First-principles data

crystal  system  functional  remark  result
ZrO<sub>2</sub> in the tetragonal P42/nmc phase with 6.25% germanium substitution on the cation sublattice  ε<sub>xx</sub> = ε<sub>yy</sub> = -3% referred to the polar phase's (111) plane, this phase's own lowest-energy orientation, one SQS realization, Zr<sub>30</sub>Ge<sub>2</sub>O<sub>64</sub>  DFT-PBEsol  the same calculation in r2SCAN+rVV10 missed its lab check; the tetragonal cell is distorted, and is tetragonal only on average  orientationally averaged static dielectric constant, clamped cell 29.4; static permittivity normal to the film at fixed strain, with its fourfold axis at about 55° to the film's normal 30.4; minimum principal value of the static relative permittivity tensor at fixed strain 19.3; intermediate principal value of the clamped static dielectric tensor 33.5; highest principal static relative permittivity at constant strain 35.6
Pbcn HfO<sub>2</sub> (111) slab in vacuum (5 cation layers)  Miller indices referred to a 4.9 × 5.7 × 5.2 Å cell, under +3% biaxial strain, clean surfaces  LDA on r2SCAN+rVV10 geometries  not checked against measurements  γ<sub>surf</sub> (mean of both faces, relative to the equally strained crystal) 1.54 J m-2; E<sub>rel</sub> (ref. bulk m-phase, P21/c, at zero strain) 772.1 meV per cation; ΔE<sub>bulk</sub> of the parent crystal at the same strain vs. the strain-free m-phase (P21/c) 282.4 meV per cation; abs(E<sub>vac</sub>(top face) − E<sub>vac</sub>(bottom face)) 0.00 eV
the gas-phase reaction Ir(Me-amd)(CO)2 → Ir(Me-amd)(CO) + CO  Me-amd: N,N'-dimethylacetamidinate  RPBE//PBE0-D3(BJ)  not checked against measurements  enthalpy of reaction at 298 K 262.1 kJ mol⁻¹
gas-phase reaction AsH2(OiPr) → AsH + iPrOH  -  r2SCAN-D4//PBE0-D3(BJ)  not checked against measurements; the products need a change of spin  Δ‡H at 298 K (one step) 194.4 kJ mol⁻¹
gaseous CHFI  name: fluoroiodomethyl radical  PBE0-D3(BJ)//ωB97X-D3(BJ)  not checked against measurements  vertical IP 8.73 eV; VEA 0.31 eV; adiabatic EA 1.39 eV; negative-ion vertical detachment energy 2.51 eV
HF on Cl-functionalized α-cristobalite SiO<sub>2</sub>(101) (4.9 Cl per nm²)  not dissociated, surface concentration 0.61E14 cm-2  rev-vdW-DF2//r2SCAN+rVV10  not checked against measurements  E<sub>ad</sub> (negative values indicate attraction to the surface) -0.20 eV
reaction AlCpCl2* → AlCpCl* + Cl* on Al/Ni-terminated NiAl(110)  -  RPBE//rev-vdW-DF2  -  activation energy from the adsorbed reactant 0.41 eV; transition-state level on the energy profile, with the gas-phase reactant as zero 0.10 eV
surface reaction CH<sub>3</sub>C(CH<sub>2</sub>)OH_ads → CH<sub>3</sub>C(CH)OH_ads + H_ads on single-crystal Rh(211)  -  optB88-vdW//rev-vdW-DF2  not checked against measurements  reaction energy with each species adsorbed separately 0.01 eV